DFT results

SOGGA predicts that Ru2Ni in #139 has a (ρλ)_avg over directions of 4.867 10⁻¹⁶ Ω m², a basal-plane ρλ of 4.157 10⁻¹⁶ Ω m², a bulk resistivity × MFP, c direction of 7.394 10⁻¹⁶ Ω m², a Poisson's ratio (Hill) of 0.269, a longitudinal sound speed in the polycrystalline material of 6.632 km/s and a v_t (polycrystal) of 3.728 km/s.
PBEsol gives Ba2MgPd in #160 a (ρλ)_avg over directions of 33.75 10⁻¹⁶ Ω m², a basal-plane ρλ of 31.06 10⁻¹⁶ Ω m², a bulk resistivity × MFP, c direction of 40.84 10⁻¹⁶ Ω m², a Poisson's ratio (Hill) of 0.364, a longitudinal sound speed in the polycrystalline material of 2.312 km/s and a v_t (polycrystal) of 1.069 km/s.
PBEsol predicts that PtZn3 in #187 has a (ρλ)_avg over directions of 9.515 10⁻¹⁶ Ω m², a basal-plane ρλ of 9.670 10⁻¹⁶ Ω m², a bulk resistivity × MFP, c direction of 9.219 10⁻¹⁶ Ω m², a Poisson's ratio (Hill) of 0.343, a longitudinal sound speed in the polycrystalline material of 4.067 km/s and a v_t (polycrystal) of 1.988 km/s.
PBEsol predicts that Pt2CuSi in #123 has a (ρλ)_avg over directions of 10.18 10⁻¹⁶ Ω m², a basal-plane ρλ of 10.47 10⁻¹⁶ Ω m², a bulk resistivity × MFP, c direction of 9.642 10⁻¹⁶ Ω m², a Poisson's ratio (Hill) of 0.403, a longitudinal sound speed in the polycrystalline material of 4.255 km/s and a v_t (polycrystal) of 1.716 km/s.